{"compound": "zinc-blende GaAs", "space_group": "F-43m", "system": "vacancy of Ga, charge -2, spin 1/2, about C3v symmetry, nucleus: As with 3 Ga at 2.43 to 2.44 Å, 3.7 Å from the atom with the most spin, mean of 3 alike", "method": "PBEsol on HSE06 geometries", "remark": "sensitive to the k-mesh; the isotropic part lacks core polarization; in a test radical the isotropic part was over 25% off the all-electron value", "isotropic part of the ⁷⁵As hyperfine interaction [MHz]": 53.3, "axial hyperfine interaction parameter b for ⁷⁵As (where A∥ = a + 2b) [MHz]": 10.1}